Calculated properties

CHGNet 0.3.0 (machine-learned potential) run on LaBi2O4Cl (space group P4/mmm), -0.5% biaxial strain in the (001) plane finished: energy relative to the unstrained structure = 0.439 meV per atom, mean in-plane stress σ_∥ (positive = tensile) = -0.760 GPa
MACE-MPA-0 (machine-learned potential) run on BaCaMnO4 (space group I4mm), +0.5% uniaxial strain along [001] finished: energy relative to the unstrained structure = 0.085 meV per atom, stress along the uniaxial loading direction (positive for tension) = 0.370 GPa
PET-MAD-S 1.6 (machine-learned potential) run on Ta2WSiC4 (space group P3m1), +1.5% biaxial strain in the (0001) plane finished: energy relative to the unstrained structure = 6.236 meV per atom, mean in-plane stress σ_∥ (positive = tensile) = 5.076 GPa
PET-MAD-S 1.6 (machine-learned potential) run on ZnTa2O6 (space group C2), -1.2% biaxial strain in the (001) plane finished: energy relative to the unstrained structure = 2.672 meV per atom, mean in-plane stress σ_∥ (positive = tensile) = -2.856 GPa
optPBE-vdW run on Ti4AlN3 MAX phase, +1% biaxial strain in the (10-10) plane finished: energy relative to the unstrained structure = 2.773 meV per atom, mean in-plane stress σ_∥ (positive = tensile) = 4.008 GPa
CHGNet 0.3.0 (machine-learned potential) run on SiC2N4 (space group Pn-3m), +3% biaxial strain in the (001) plane finished: energy relative to the unstrained structure = -1.818 meV per atom, mean in-plane stress σ_∥ (positive = tensile) = -0.435 GPa
MACE-MPA-0 (machine-learned potential) run on PtNi4 (space group I4/m), +2.4% biaxial strain in the (001) plane finished: energy relative to the unstrained structure = 8.967 meV per atom, mean in-plane stress σ_∥ (positive = tensile) = 4.670 GPa
CHGNet 0.3.0 (machine-learned potential) run on MgHf4TiNi6 (space group Imm2), +0.5% biaxial strain in the (001) plane finished: energy relative to the unstrained structure = 0.298 meV per atom, mean in-plane stress σ_∥ (positive = tensile) = 0.550 GPa
GFN1-xTB (tight binding) run on Ru7Co (space group Fm-3m), +1.6% biaxial strain in the (001) plane finished: energy relative to the unstrained structure = 9.110 meV per atom, mean in-plane stress σ_∥ (positive = tensile) = 5.629 GPa
PET-OMAD-S (machine-learned potential) run on Sc4In2GaN7 (space group I4mm), +1.6% uniaxial strain along [001] finished: energy relative to the unstrained structure = 2.005 meV per atom, stress along the uniaxial loading direction (positive for tension) = 3.483 GPa
r2SCAN run on BaTiS4 (space group C2/c), -1% biaxial strain in the (100) plane finished: energy relative to the unstrained structure = 1.526 meV per atom, mean in-plane stress σ_∥ (positive = tensile) = -0.800 GPa
PET-OMAD-S (machine-learned potential) run on Cd7STe6 (space group R3m), +0.5% biaxial strain in the (0001) plane finished: energy relative to the unstrained structure = 0.328 meV per atom, mean in-plane stress σ_∥ (positive = tensile) = 0.332 GPa
MACE-MPA-0 (machine-learned potential) run on Mn3Co4Al (space group Cmmm), +2.25% biaxial strain in the (001) plane, other dimensions held finished: energy relative to the unstrained structure = 14.06 meV per atom, mean in-plane stress σ_∥ (positive = tensile) = 8.082 GPa
PBEsol run on ScGaAlN3 (space group P3m1), +1.8% shear strain between [0001] and [11-20] finished: energy relative to the unstrained structure = 1.157 meV per atom, shear stress τ = 2.130 GPa
PET-MAD-S 1.6 (machine-learned potential) run on TiNi2Pt (space group P4/mmm), -1.5% biaxial strain in the (001) plane finished: energy relative to the unstrained structure = 6.190 meV per atom, mean in-plane stress σ_∥ (positive = tensile) = -5.324 GPa
r2SCAN run on Pt3Al (space group Pm-3m), +2% biaxial strain in the (111) plane, other dimensions held (remark: doubtful) finished: energy relative to the unstrained structure = 19.84 meV per atom
SevenNet-0 (machine-learned potential) run on Y3Cu2Pd2Ga4 (space group Cm), +4.5% biaxial strain in the (001) plane finished: energy relative to the unstrained structure = 16.45 meV per atom, mean in-plane stress σ_∥ (positive = tensile) = 3.150 GPa
PET-OMAD-S (machine-learned potential) run on Mg2Cd5STe6 (space group Cm), -1% uniaxial strain along [010] finished: energy relative to the unstrained structure = 0.402 meV per atom, stress along the uniaxial loading direction (positive for tension) = -0.392 GPa
EAM (force field) run on FeNi5 (space group Cmmm), +3% uniaxial strain along [001] finished: energy relative to the unstrained structure = 3.606 meV per atom, stress along the uniaxial loading direction (positive for tension) = 3.643 GPa
PBEsol run on Ag15P4S16Cl3 (space group I-43d), +3% biaxial strain in the (110) plane (remark: doubtful: the cells may differ in a second way, such as a distortion that only some of them made, so their differences needn't come from the stated change) finished: energy relative to the unstrained structure = 3.201 meV per atom, mean in-plane stress σ_∥ (positive = tensile) = 1.633 GPa
PET-OMAD-S (machine-learned potential) run on beta-brass (CuZn) (space group Pm-3m), +1.5% biaxial strain in the (111) plane finished: energy relative to the unstrained structure = 4.587 meV per atom, mean in-plane stress σ_∥ (positive = tensile) = 3.871 GPa
MEAM (force field) run on Fe7Pt (space group Cmmm), -1% biaxial strain in the (010) plane (remark: doubtful: it relaxed to a cell whose proportions differ from the given one's by over 8%) finished: energy relative to the unstrained structure = 2.433 meV per atom, mean in-plane stress σ_∥ (positive = tensile) = -3.251 GPa
PET-OMAD-S (machine-learned potential) run on HfV2Ta6C6 (space group Immm), -1.2% biaxial strain in the (010) plane finished: energy relative to the unstrained structure = 5.329 meV per atom, mean in-plane stress σ_∥ (positive = tensile) = -5.840 GPa
MACE-MPA-0 (machine-learned potential) run on Li2ZnBr2I2 (space group P1), +2% uniaxial strain along [010] finished: energy relative to the unstrained structure = 0.445 meV per atom, stress along the uniaxial loading direction (positive for tension) = 0.221 GPa
PET-MAD-S 1.6 (machine-learned potential) run on Ga3Al2AsNP3 (space group C2221), +0.5% biaxial strain in the (001) plane finished: energy relative to the unstrained structure = 0.451 meV per atom, mean in-plane stress σ_∥ (positive = tensile) = 0.757 GPa
SG4 run on YBO2Se (space group Cmc21), -1.2% uniaxial strain along [010] finished: energy relative to the unstrained structure = 0.640 meV per atom, stress along the uniaxial loading direction (positive for tension) = -0.741 GPa
PBEsol run on LaTaN2O (space group Fmmm), +1.5% biaxial strain in the (100) plane finished: energy relative to the unstrained structure = 8.693 meV per atom, mean in-plane stress σ_∥ (positive = tensile) = 7.351 GPa
SevenNet-l3i5 (machine-learned potential) run on La2Y3LuO9 (space group P3m1), -1.6% biaxial strain in the (10-10) plane finished: energy relative to the unstrained structure = 1.312 meV per atom, mean in-plane stress σ_∥ (positive = tensile) = -0.928 GPa
PBEsol run on InF3 (space group R-3c), -3% biaxial strain in the (0001) plane, other dimensions held (remark: doubtful: the pseudopotential, basis or grid may have caused an error) finished: energy relative to the unstrained structure = 4.504 meV per atom, mean in-plane stress σ_∥ (positive = tensile) = -1.138 GPa
PET-OMat-S (machine-learned potential) run on MoMnAs (space group P4/nmm), +3% uniaxial strain along [100], other dimensions held finished: energy relative to the unstrained structure = 5.141 meV per atom, stress along the uniaxial loading direction (positive for tension) = 3.512 GPa
PET-OMat-S+D3(BJ) (machine-learned potential) run on Bi2WO6 (space group C2/m), -4.5% uniaxial strain along [010], other dimensions held finished: energy relative to the unstrained structure = 34.81 meV per atom, stress along the uniaxial loading direction (positive for tension) = -17.86 GPa
EAM (force field) run on Co5Pd2Ni5 (space group C2/m), -2% biaxial strain in the (010) plane finished: energy relative to the unstrained structure = 5.441 meV per atom, mean in-plane stress σ_∥ (positive = tensile) = -3.909 GPa